First-principles data

## cubic CaLaMgSn (F-43m, #216)
r2SCAN results
bare intraband plasma frequency ħω_p: 3.66 eV
lowest-energy plasmon: 11.35 eV
solar energy absorption of an opaque layer: 45 %
VLT (10 nm film): 19 %
interband ε2 averaged over 800–2500 nm: 20

## ScNb2Ga2 (P4/mbm)
r2SCAN results
bare intraband plasma frequency ħω_p: 3.37 eV
unscreened plasma energy (minimum over polarisation directions): 2.65 eV
lowest-energy plasmon: 17.19 eV
solar energy absorption of an opaque layer: 48 %
VLT (10 nm film): 29 %
spectral width of the hyperbolic regime: 0.00 eV

## hexagonal HfNiSb (P-6m2, #187)
r2SCAN results
bare intraband plasma frequency ħω_p: 4.26 eV
unscreened plasma energy (minimum over polarisation directions): 3.99 eV
lowest-energy plasmon: 17.55 eV
solar energy absorption of an opaque layer: 52 %
VLT (10 nm film): 25 %
spectral width of the hyperbolic regime: 0.00 eV

## orthorhombic MgHf6Zr (Amm2, #38)
r2SCAN results
bare intraband plasma frequency ħω_p: 2.30 eV
unscreened plasma energy (minimum over polarisation directions): 2.05 eV
lowest-energy plasmon: 15.75 eV
solar energy absorption of an opaque layer: 41 %
VLT (10 nm film): 22 %
spectral width of the hyperbolic regime: 0.00 eV

## hexagonal Ti6MoGa (P-6m2, #187)
r2SCAN results
bare intraband plasma frequency ħω_p: 3.06 eV
unscreened plasma energy (minimum over polarisation directions): 2.52 eV
lowest-energy plasmon: 17.78 eV
−ε1/ε2 at 633 nm: 0.21
solar energy absorption of an opaque layer: 37 %
VLT (10 nm film): 21 %

## monoclinic La3Ag4Sn2 (C2/m, #12)
r2SCAN results
bare intraband plasma frequency ħω_p: 2.28 eV
unscreened plasma energy (minimum over polarisation directions): 1.42 eV
lowest-energy plasmon: 11.60 eV
−ε1/ε2 at 633 nm: 0.06
solar energy absorption of an opaque layer: 47 %
VLT (10 nm film): 30 %

## monoclinic Ti5C4O (C2/m, #12)
r2SCAN results
bare intraband plasma frequency ħω_p: 4.64 eV
unscreened plasma energy (minimum over polarisation directions): 4.25 eV
lowest-energy plasmon: 12.07 eV
solar energy absorption of an opaque layer: 52 %
VLT (10 nm film): 35 %
spectral width of the hyperbolic regime: 0.00 eV

## tetragonal SrPt2In2 (I4/mmm, #139)
r2SCAN results
bare intraband plasma frequency ħω_p: 5.85 eV
unscreened plasma energy (minimum over polarisation directions): 5.48 eV
lowest-energy plasmon: 11.73 eV
−ε1/ε2 at 633 nm: 0.73
solar energy absorption of an opaque layer: 35 %
VLT (10 nm film): 42 %

## tetragonal Mg5Rh2AgIn2 (P4/mbm, #127)
r2SCAN results
bare intraband plasma frequency ħω_p: 4.32 eV
unscreened plasma energy (minimum over polarisation directions): 3.24 eV
lowest-energy plasmon: 12.25 eV
−ε1/ε2 at 633 nm: 0.67
solar energy absorption of an opaque layer: 31 %
VLT (10 nm film): 27 %

## cubic Ni2MnGa (Fm-3m, #225)
r2SCAN results
bare intraband plasma frequency ħω_p: 6.76 eV
lowest-energy plasmon: 15.38 eV
solar energy absorption of an opaque layer: 41 %
VLT (10 nm film): 29 %
interband ε2 averaged over 800–2500 nm: 7.8

## tetragonal Pd6BiSb (P4/mmm, #123)
r2SCAN results
bare intraband plasma frequency ħω_p: 4.38 eV
unscreened plasma energy (minimum over polarisation directions): 4.09 eV
lowest-energy plasmon: 13.92 eV
−ε1/ε2 at 633 nm: 0.23
solar energy absorption of an opaque layer: 39 %
VLT (10 nm film): 16 %

## tetragonal MgPt4Ge2 (P4_2/mnm, #136)
r2SCAN results
bare intraband plasma frequency ħω_p: 4.60 eV
unscreened plasma energy (minimum over polarisation directions): 4.33 eV
lowest-energy plasmon: 16.94 eV
−ε1/ε2 at 633 nm: 0.05
solar energy absorption of an opaque layer: 39 %
VLT (10 nm film): 23 %

## rhombohedral Y4Pt2Ag (R-3m, #166)
r2SCAN results
bare intraband plasma frequency ħω_p: 3.70 eV
lowest-energy plasmon: 11.59 eV
−ε1/ε2 at 633 nm: 0.84
solar energy absorption of an opaque layer: 42 %
VLT (10 nm film): 54 %
spectral width of the hyperbolic regime: 0.00 eV

## orthorhombic Sr2Au3Ga2 (Cmcm, #63)
r2SCAN results
bare intraband plasma frequency ħω_p: 3.70 eV
unscreened plasma energy (minimum over polarisation directions): 3.40 eV
lowest-energy plasmon: 11.18 eV
−ε1/ε2 at 633 nm: 0.47
solar energy absorption of an opaque layer: 39 %
VLT (10 nm film): 34 %

## trigonal Zr4Sb2AsP (P-3m1, #164)
r2SCAN results
bare intraband plasma frequency ħω_p: 2.40 eV
unscreened plasma energy (minimum over polarisation directions): 1.98 eV
lowest-energy plasmon: 17.75 eV
solar energy absorption of an opaque layer: 48 %
VLT (10 nm film): 27 %
spectral width of the hyperbolic regime: 0.00 eV

## tetragonal Zr2Zn (I4/mcm, #140)
r2SCAN results
bare intraband plasma frequency ħω_p: 2.92 eV
unscreened plasma energy (minimum over polarisation directions): 2.79 eV
lowest-energy plasmon: 16.16 eV
−ε1/ε2 at 633 nm: 0.33
solar energy absorption of an opaque layer: 37 %
VLT (10 nm film): 20 %